HfN (Fm-3m), bound H–vacancy pair, with the vacancy on the N site, by DFT-r2SCAN (remark: not checked against measurements) -> log10 of the vacancies per host atom needed to trap half of the H (100 °C) -24.4, log10 of the vacancies per host atom needed to trap half of the H (400 °C) -13.7, log10 of the vacancies per host atom needed to trap half of the H (800 °C) -8.9
clean (0001) surface of ruthenium, reaction Hf(OtBu)4 → C16H35HfO4* + H* (by C-H scission; Hf(OtBu)4 = tetrakis(tert-butoxo)hafnium) at a full inhibitor layer of trimethoxy(propyl)silane (bound by Si(nPr)(OMe)3 → SiC6H15O3* + ½ H2; 1.9 per nm²), 1.57 nm² cell by r2SCAN+rVV10 (remark: not checked against measurements; an unconfirmed saddle; the inhibitors move aside, over an unknown barrier) -> transition-state energy (relative to the separated reactants) 0.45 eV, activation barrier (from the adsorbed state) 1.46 eV, shift of the transition-state energy by the inhibitor (inhibited less uninhibited surface, each at its best site) 2.77 eV
GaMe3 adsorbed on a free monolayer of h-BN, coverage 0.74 per nm², intact by HSE06-D3//r2SCAN+rVV10 (remark: not checked against measurements) -> adsorption energy (negative if bound) -0.53 eV
4-layer stack of InSe in AbbA BccB CbbC BaaB stacking, sites lettered from the bottom, anions in capitals by HSE06 on r2SCAN+rVV10 geometries (remark: not checked against measurements) -> share of the conduction band minimum on layer 1 from the bottom 19 %, share of the conduction band minimum on layer 2 from the bottom 31 %, share of the conduction band minimum on layer 3 from the bottom 30 %, share of the conduction band minimum on layer 4 from the bottom 20 %
layered hexagonal AlN alloyed with Mg and Ta (25% and 12.5% of the cation sublattice, respectively), flat layers imposed, clamped to the wurtzite phase's (0001) plane at -1% biaxial strain, one quasi-random Al30Mg12Ta6N48 cell by DFT-PBEsol (remark: not checked against measurements) -> energy relative to the wurtzite film 264.3 meV per formula unit
SiOCH model surface of methylated a-SiO2 (2.8 Si-CH3/nm², 1.4 OH/nm²), reaction O-H* + Ru(tmm)(CO)3 → O-Ru(CO)3(tmm·H)* (Ru(tmm)(CO)3 = tricarbonyl(trimethylenemethane)ruthenium) at a full inhibitor layer of butyl(dimethylamino)dimethylsilane (bound by SiMe2(nBu)(NMe2) + H* → SiC6H15* + C2H7N; 0.7 per nm²), 1.45 nm² cell by r2SCAN+rVV10 (remark: an unconfirmed saddle; one patch of a glass that a learned potential made; the slab may have a lower form) -> reacting H-C distance at the transition state 1.93 Å, reacting Ru-O distance at the transition state 2.75 Å, reacting O-H distance at the transition state 0.98 Å, reacting Ru-C distance at the transition state 3.12 Å
N on O's site in amorphous Ga-Zn oxide (Ga:Zn = 2:1), at an O site originally bonded to Ga at 1.84 Å, Ga at 1.86 Å, Ga at 1.89 Å, Fermi level at the conduction band minimum, against ½N2 and ½O2 by DFT-HSE06 (remark: a learned potential made the glass; not checked against measurements, and a related check on crystals missed; one site in one model) -> formation energy (charge +1) 6.04 eV, formation energy (charge -1) 3.45 eV
a 2-atom Ta cluster on Si(111), with one CH3 on each top Si atom, lowest form found, unreacted with the surface by DFT-PBEsol (remark: the same calculation in r2SCAN+rVV10 missed its lab check; rests on an intact structure that is metastable against reacting with the surface; a lower structure may have been missed) -> energy per atom relative to the bulk metal 5.54 eV, binding energy per atom against free atoms (positive if bound) 3.39 eV
two-atom system of uncharged I and Lu in free space, lowest electronic state found, spin-unrestricted by scalar-relativistic MP2 (remark: unlike r2SCAN's) -> net number of unpaired spins (0.4 Å apart) 2, net number of unpaired spins (1 Å apart) 0.00, net number of unpaired spins (1.2 Å apart) 2, net number of unpaired spins (1.3 Å apart) 2, net number of unpaired spins (1.6 Å apart) 0.00
wurtzite AlN, vacancy on the nitrogen sublattice paired with oxygen replacing nitrogen (V_N–O_N), charge +1, spin 1/2, about Cs symmetry, nucleus: Al with 2 N at 1.88 Å and 1 O at 1.99 Å, with the most spin by PBEsol on HSE06 geometries (remark: the isotropic part lacks core polarization) -> isotropic ²⁷Al hyperfine coupling a 395 MHz, axial ²⁷Al hyperfine coupling b (A∥ = a + 2b) 18.4 MHz
rhombohedral MoS2, tantalum replacing molybdenum (Ta_Mo), with the pure elements as reservoirs by r2SCAN+rVV10 with HSE06 band edges (remark: not checked against measurements) -> formation energy with Fermi level in mid gap -1.16 eV, most stable charge with Fermi level in mid gap -1 e
the third transition state in the aqueous cleavage of the Si-N bond of Si(NH2)2(OH)-N(SiH3)2 (a cluster model of silicon nitride) by HF with H3O⁺, 3 further explicit waters, etchant at 1 mol/L, its parts already together, associative path; at this point: Si-O forms by B3LYP-D4/C-PCM -> Si-N distance (bond to the leaving group) 1.751 Å, magnitude of the imaginary frequency 61 cm-1, Si-O distance (forming bond) 2.596 Å, angle between the forming bond and the bond to the leaving group 176 degrees
Sn2La (Cmmm), r2SCAN structure, axes a < c < b by HSE06 + Boltzmann transport with a constant mean free path (remark: the same calculation in r2SCAN missed its lab check) -> apparent carrier density from the size of the mean Hall coefficient at 295 K 2.78 ×10²² cm⁻³, Hall mobility at 295 K per nm of mean free path 1.11 cm²/(V s)
a shorted capacitor of wurtzite AlN (0001) between Nb(110) electrodes, 8 cation planes thick, bcc Nb strained to fit the film, abrupt single-domain model by r2SCAN+rVV10 (remark: this method missed its lab check; includes any change in the interface's bonding) -> change in the electron barrier on polarization switching (pointing away from the electrode minus toward it) -0.56 eV, change in the electron barrier on polarization switching (pointing away from the electrode minus toward it, scaled to a thick film) -0.55 eV, effective screening length -0.018 Å
two-atom system of uncharged Mn and Se in free space, lowest electronic state found, head-on collision, by centre-of-mass energy by scalar-relativistic LDA (remark: not checked against measurements) -> distance of closest approach (at 1000 eV) 0.551 Å, distance of closest approach (at 3000 eV) 0.3864 Å
low-density amorphous InGaZnO4 (5.24 g/cm³), O atom (bonded to 1 In and 2 Zn; 2.93 Å from the defect) at interstitial H (charge -1; as H on metal; nearest metals Zn at 1.7 Å, Zn at 1.8 Å, Zn at 3.5 Å, Ga at 3.6 Å and In at 3.7 Å) by DFT-r2SCAN (remark: such values missed their lab check; a learned potential made the glass; usually not the lowest form at this charge; includes a lasting rearrangement of the glass) -> quadrupole coupling C_Q of ¹⁷O 3.44 MHz, field-gradient asymmetry η 0.65
thermal ALD of Rh on Rh(111) from RhF6, then B2H6, doses: 10 Pa for 2 s then 100 Pa for 10 s, with 5 s purges by a mean-field microkinetic model on RPBE//rev-vdW-DF2 (worse than guessing on published processes) (remark: this model missed its lab check; saturation is unsure, as dense layers rebuild the surface) -> lowest temperature of the ALD window (scanned from 50 to 400 °C) 175 °C, highest temperature of the ALD window (scanned from 50 to 400 °C) 400 °C
α-Al2O3 (R-3c), Hf on Al's site next to interstitial H, charge -2, C1 symmetry by HSE06 at r2SCAN's lattice -> bond length H-Al (at the defect) 1.639 Å
bare bixbyite In2O3(111), ligand transfer O* + CCl4 → O-CCl3* + Cl*, which hands Cl to a top In atom (originally bonded to 5 O), 1.78 nm² cell by rev-vdW-DF2//r2SCAN+rVV10 (remark: not checked against measurements) -> adsorption energy before reaction (negative if bound) -0.66 eV
amorphous In-Ga-Zn-O (In:Ga:Zn = 1:1:2), O atom (bonded to 1 In, 1 Ga and 1 Zn at 1.88 to 2.06 Å), defect-free, quenched sample 5 by HSE06 on r2SCAN geometries (remark: such values missed their lab check; a learned potential made the glass) -> quadrupole coupling C_Q of ¹⁷O 5.58 MHz
gaseous In(MeCp)Me, name: methyl(methylcyclopentadienyl)indium by ωB97M-V//ωB97X-D3(BJ) -> change in the cation's energy on relaxing from the neutral's geometry -0.92 eV, change in the anion's energy on relaxing from the neutral's geometry (the anion is rearranged) -0.69 eV
gaseous SiN, name: silicon mononitride by binary-encounter-Bethe (BEB) theory on Hartree-Fock orbitals with an ωB97M-V threshold (remark: not checked against measurements) -> electron-impact ionization rate coefficient (Maxwellian electrons, kT = 2 eV) 1.5e-16 m³/s, electron-impact ionization rate coefficient (Maxwellian electrons, kT = 3 eV) 1.2e-15 m³/s, electron-impact ionization rate coefficient (Maxwellian electrons, kT = 5 eV) 7.7e-15 m³/s, electron-impact ionization rate coefficient (Maxwellian electrons, kT = 10 eV) 3.8e-14 m³/s
H interstitial in amorphous In-Ga-Zn-O (In:Ga:Zn = 2:3:1), 174-atom sample no. 3 by DD-PBE0 (remark: a learned potential made the glass; the activation energy is too high, to judge by measurements) -> long-range migration barrier from the deepest site (charge +1) 1.31 eV
zinc-blende GeSi, nitrogen replacing germanium (N_Ge), ordered model, charge -1, N relaxed off the site by r2SCAN + T-matrix (remark: not checked against measurements; the real, disordered material conducts heat much less well; its structure depends on the supercell's size) -> resonant phonon-scattering frequency 1.8 THz